trigonal CoPt$_2$O$_6$ in P$\bar{3}$1m, (10$\bar{1}$1) surface plane, t$_{film}$ = 12.0 Å
functional: HISS
remark: doubtful
ionisation energy: 5.42 eV

trigonal MgZn$_5$Se$_2$Te$_4$ in P3m1, neutral point defect $\mathrm{Mg_{Se}}$ (site 2 of 2), relative to the pure elements, supercell of 36 atoms
functional: r²SCAN
E$_{form}$: 4.61 eV

orthorhombic YIrSi in Pnma, point defect $\mathrm{Hf_{Y}}$, 25% Hf-doped
functional: GGA-PBEsol
mean density of states in a window of roughly ±0.4 eV centred on E$_F$: 0.433 states/eV per atom

tetragonal Sc$_2$MnPd$_9$ in P4/mmm, point defect $\mathrm{Hf_{Sc}}$, 1/4 substitution
functional: r²SCAN
unit-cell edge length a: 3.954 angstrom
lattice parameter c: 11.86 angstrom
avg. dopant–NN distance (12 neighbors): 2.796 angstrom
volume change per atom: 0.174 %